Simulation summary

Within DFT (LDA), Heusler compound Ru2CrSi is found to have a volume per atom of 12.3 Å3/atom.
Within r2SCAN+D4, RhSbSe (Pca21) is found to have a magnetization M of 0.00 μB/atom.
Heusler Ru2TaGa (Fm-3m) was studied in DFT-r2SCAN, where its formation energy per atom equals -0.65 eV atom⁻¹.
CsAuO2 (C2/c) was studied in DFT-HSE06, where its theoretical E_gap equals 3.38 eV.
SnCl2 (Pnma) was studied in DFT-PBE, where its magnetization M equals 0.00 μB/atom.
IrSiSb (P2_13) was studied in DFT-PBE, where its magnetization M equals 0.00 μB/atom.
Mg2Hf3Ta2O13 (P1) was studied in DFT-PBE, where its magnetization M equals 0.00 μB/atom.
Li2Fe2(PO4)(P2O7) (P1) was studied in r2SCAN+U, where its formation energy per atom equals -2.32 eV atom⁻¹.